Computed values

When unstrained Mg2SiO4 (forsterite, Pnma) is measured, the static permittivity is 6.22 (298 K). Mg2SiO4 (dimagnesium silicate) (P-3m1, No. 164) (under biaxial strain of +3% in the (0001) plane) was studied in PBEsol, where its static dielectric constant equals 10.5.
Zr2WGe2Si4 (C222) (on the lattice of Ta2WGe2Si4) was studied in r²SCAN, where its phonon-limited resistivity at 300 K equals 14.8 μΩ cm.